{"compound": "HfZrC2", "space_group": "P4/mmm", "system": "(110) slab, film 7.0 angstroms in thickness", "method": "DFT (PBEsol)", "⟨d_NN⟩ [Å]": 2.264, "film thickness measured between the outermost atomic centers [Å]": 4.612, "shortest interatomic distance d_min [Å]": 2.214}
{"compound": "PdAsSe", "space_group": "P213", "system": "(110) surface, 8.6 Å film", "method": "r2SCAN meta-GGA", "⟨d_NN⟩ [Å]": 2.413, "film thickness measured between the outermost atomic centers [Å]": 8.515, "shortest interatomic distance d_min [Å]": 2.336}